Simulation summary

[PBEsol] In5NP3As [R3m], (11-20) surface, 8.1 Å film: surface energy = 0.51 J/m2
[HISS] orthorhombic copper(I) dicyanamide [#63], Al on the C site, 1 in 12: calculated largest Eg near the Fermi energy = 1.881 eV, net magnetic moment of the simulation cell (spin only) = 1 μB, largest single-site spin moment (m_max) = 0.365 μB
[HSE06] tetragonal NbNaCs2OF5 [#107], vanadium on the Nb site, 1 in 4: substitution energy E_sub = -3.79 eV
[HSE06] FeSi2 [P4/mmm], Pb substituting for Si, 1 in 16: mean density of states in a window of roughly ±0.4 eV centred on EF = 0.283 states/eV per atom